Calculated properties

formula, system, method, remark, result
gaseous ScEt2(OH), name: diethyl(hydroxo)scandium, binary-encounter-Bethe (BEB) theory on G0W0 levels//ωB97X-D3(BJ), not checked against measurements, maximum of the total ionization cross section σ_ion(E) for electron collisions 19.1 Å²; electron kinetic energy at the ionisation cross-section peak (E_peak) 72 eV
gaseous BeBr, name: beryllium monobromide, binary-encounter-Bethe (BEB) theory on G0W0 levels//ωB97X-D3(BJ), this method missed its lab check, maximum of the total ionization cross section σ_ion(E) for electron collisions 6.52 Å²
gaseous SnCl(OMe), name: chloro(methoxo)tin, binary-encounter-Bethe (BEB) theory on G0W0 levels//ωB97X-D3(BJ), this method missed its lab check, maximum of the total ionization cross section σ_ion(E) for electron collisions 12.5 Å²
gaseous MoO2(OMe), name: methoxodioxomolybdenum, binary-encounter-Bethe (BEB) theory on G0W0 levels//ωB97X-D3(BJ), not checked against measurements, maximum of the total ionization cross section σ_ion(E) for electron collisions 12.4 Å²; electron kinetic energy at the ionisation cross-section peak (E_peak) 88 eV
gaseous WSF3, name: trifluorosulfidotungsten, binary-encounter-Bethe (BEB) theory on G0W0 levels//ωB97X-D3(BJ), not checked against measurements, maximum of the total ionization cross section σ_ion(E) for electron collisions 11.4 Å²; electron kinetic energy at the ionisation cross-section peak (E_peak) 89 eV
gaseous SiFCl, name: chlorofluorosilylene, binary-encounter-Bethe (BEB) theory on G0W0 levels//ωB97X-D3(BJ), this method missed its lab check, maximum of the total ionization cross section σ_ion(E) for electron collisions 7.40 Å²
gaseous InEt(hmds), name: (bis(trimethylsilyl)amido)(ethyl)indium, binary-encounter-Bethe (BEB) theory on Hartree-Fock orbitals with an ωB97M-V threshold, this method missed its lab check, maximum of the total ionization cross section σ_ion(E) for electron collisions 34.9 Å²
gaseous Zr(OMe)4(NHMe2), name: (dimethylamine)tetramethoxozirconium, binary-encounter-Bethe (BEB) theory on G0W0 levels//ωB97X-D3(BJ), not checked against measurements, maximum of the total ionization cross section σ_ion(E) for electron collisions 34.2 Å²; electron kinetic energy at the ionisation cross-section peak (E_peak) 79 eV
gaseous GeH3(hmds), name: (bis(trimethylsilyl)amino)germane, binary-encounter-Bethe (BEB) theory on Hartree-Fock orbitals with an ωB97M-V threshold, this method missed its lab check, maximum of the total ionization cross section σ_ion(E) for electron collisions 29.4 Å²
gaseous PH2(tBu), name: (tert-butyl)phosphine, binary-encounter-Bethe (BEB) theory on Hartree-Fock orbitals with an ωB97M-V threshold, this method missed its lab check, maximum of the total ionization cross section σ_ion(E) for electron collisions 14.8 Å²
gaseous Hf(OMe)4(PMe3), name: tetramethoxo(trimethylphosphine)hafnium, binary-encounter-Bethe (BEB) theory on G0W0 levels//ωB97X-D3(BJ), not checked against measurements, maximum of the total ionization cross section σ_ion(E) for electron collisions 38.8 Å²; electron kinetic energy at the ionisation cross-section peak (E_peak) 76 eV
gaseous GaCl2(OSiH3), name: dichloro(siloxo)gallium, binary-encounter-Bethe (BEB) theory on Hartree-Fock orbitals with an ωB97M-V threshold, this method missed its lab check, maximum of the total ionization cross section σ_ion(E) for electron collisions 13.6 Å²
gaseous SeCl(OMe), name: chloro(methoxo)selenium, binary-encounter-Bethe (BEB) theory on G0W0 levels//ωB97X-D3(BJ), this method missed its lab check, maximum of the total ionization cross section σ_ion(E) for electron collisions 12.2 Å²
gaseous SnF(dmamp), name: (1-dimethylamino-2-methyl-2-propoxo)fluorotin, binary-encounter-Bethe (BEB) theory on G0W0 levels//ωB97X-D3(BJ), this method missed its lab check, maximum of the total ionization cross section σ_ion(E) for electron collisions 26.1 Å²
gaseous RuH(CO)4, name: tetracarbonylhydridoruthenium, binary-encounter-Bethe (BEB) theory on G0W0 levels//ωB97X-D3(BJ), not checked against measurements, maximum of the total ionization cross section σ_ion(E) for electron collisions 17.9 Å²; electron kinetic energy at the ionisation cross-section peak (E_peak) 88 eV
gaseous Fe(iPr-amd)2, "name: bis(N,N'-diisopropylacetamidinato)iron", binary-encounter-Bethe (BEB) theory on Hartree-Fock orbitals with an ωB97M-V threshold, not checked against measurements, maximum of the total ionization cross section σ_ion(E) for electron collisions 51.2 Å²; electron kinetic energy at the ionisation cross-section peak (E_peak) 79 eV
gaseous WO2H(OiPr), name: hydrido(isopropoxo)dioxotungsten, binary-encounter-Bethe (BEB) theory on G0W0 levels//ωB97X-D3(BJ), not checked against measurements, maximum of the total ionization cross section σ_ion(E) for electron collisions 17.7 Å²; electron kinetic energy at the ionisation cross-section peak (E_peak) 84 eV
gaseous LaCp2Br, name: bromobis(cyclopentadienyl)lanthanum, binary-encounter-Bethe (BEB) theory on G0W0 levels//ωB97X-D3(BJ), not checked against measurements, maximum of the total ionization cross section σ_ion(E) for electron collisions 34.3 Å²; electron kinetic energy at the ionisation cross-section peak (E_peak) 68 eV
gaseous Si(tBu)F2, name: (tert-butyl)difluorosilicon, binary-encounter-Bethe (BEB) theory on G0W0 levels//ωB97X-D3(BJ), this method missed its lab check, maximum of the total ionization cross section σ_ion(E) for electron collisions 16.2 Å²
gaseous CuFCl, name: chlorofluorocopper, binary-encounter-Bethe (BEB) theory on G0W0 levels//ωB97X-D3(BJ), not checked against measurements, maximum of the total ionization cross section σ_ion(E) for electron collisions 7.40 Å²; electron kinetic energy at the ionisation cross-section peak (E_peak) 97 eV
gaseous SiH3Br, name: bromosilane, binary-encounter-Bethe (BEB) theory on Hartree-Fock orbitals with an ωB97M-V threshold, this method missed its lab check, maximum of the total ionization cross section σ_ion(E) for electron collisions 8.43 Å²
gaseous SiH3(OPh), name: (phenoxy)silane, binary-encounter-Bethe (BEB) theory on G0W0 levels//ωB97X-D3(BJ), this method missed its lab check, maximum of the total ionization cross section σ_ion(E) for electron collisions 19.5 Å²
gaseous SiCl2(AsH3), name: (arsine)dichlorosilicon, binary-encounter-Bethe (BEB) theory on Hartree-Fock orbitals with an ωB97M-V threshold, this method missed its lab check, maximum of the total ionization cross section σ_ion(E) for electron collisions 14.7 Å²
gaseous InEt2(hmds), name: (bis(trimethylsilyl)amido)diethylindium (INCA-1), binary-encounter-Bethe (BEB) theory on G0W0 levels//ωB97X-D3(BJ), this method missed its lab check, maximum of the total ionization cross section σ_ion(E) for electron collisions 46.0 Å²
gaseous GaMe2Ph, name: dimethyl(phenyl)gallium, binary-encounter-Bethe (BEB) theory on G0W0 levels//ωB97X-D3(BJ), this method missed its lab check, maximum of the total ionization cross section σ_ion(E) for electron collisions 24.1 Å²
gaseous SnCl3I, name: trichloroiodotin, binary-encounter-Bethe (BEB) theory on Hartree-Fock orbitals with an ωB97M-V threshold, this method missed its lab check, maximum of the total ionization cross section σ_ion(E) for electron collisions 17.0 Å²
gaseous CaCl, name: calcium monochloride, binary-encounter-Bethe (BEB) theory on Hartree-Fock orbitals with an ωB97M-V threshold, this method missed its lab check, maximum of the total ionization cross section σ_ion(E) for electron collisions 8.35 Å²
gaseous TaCl3(OH), name: trichloro(hydroxo)tantalum, binary-encounter-Bethe (BEB) theory on G0W0 levels//ωB97X-D3(BJ), not checked against measurements, maximum of the total ionization cross section σ_ion(E) for electron collisions 17.0 Å²; electron kinetic energy at the ionisation cross-section peak (E_peak) 71 eV
gaseous AlH3(PH3), name: trihydrido(phosphine)aluminium, binary-encounter-Bethe (BEB) theory on G0W0 levels//ωB97X-D3(BJ), this method missed its lab check, maximum of the total ionization cross section σ_ion(E) for electron collisions 9.71 Å²
gaseous Li(Me-amd), "name: (N,N'-dimethylacetamidinato)lithium", binary-encounter-Bethe (BEB) theory on Hartree-Fock orbitals with an ωB97M-V threshold, this method missed its lab check, maximum of the total ionization cross section σ_ion(E) for electron collisions 16.7 Å²
gaseous PH, name: phosphorus monohydride, binary-encounter-Bethe (BEB) theory on Hartree-Fock orbitals with an ωB97M-V threshold, this method missed its lab check, maximum of the total ionization cross section σ_ion(E) for electron collisions 4.38 Å²
gaseous Mo(MeCp)(CO)(NO), name: carbonyl(methylcyclopentadienyl)(nitrosyl)molybdenum, binary-encounter-Bethe (BEB) theory on G0W0 levels//ωB97X-D3(BJ), not checked against measurements, maximum of the total ionization cross section σ_ion(E) for electron collisions 27.5 Å²; electron kinetic energy at the ionisation cross-section peak (E_peak) 76 eV